{"compound": "short-circuited Pt/BaTiO₃/Pt heterostructure (tetragonal P4mm film, all layers (001)-oriented)", "system": "17 cation planes thick, ending in TiO2, fcc Pt strained to fit the film, abrupt single-domain model, with Al in place of all the outermost cations at its top interface, polarized toward the top interface, reached by spontaneous reversal from the opposite polarity, planes counted from the interface that the polarization points away from", "method": "r²SCAN+rVV10", "remark": "not checked against measurements", "average Bader charge of the cations in cation plane 7 [e]": 2.30, "average Bader charge of the cations in cation plane 8 [e]": 1.56, "average Bader charge of the cations in cation plane 9 [e]": 2.30, "average Bader charge of the cations in cation plane 10 [e]": 1.56, "average Bader charge of the cations in cation plane 11 [e]": 2.30, "average Bader charge of the cations in cation plane 12 [e]": 1.56}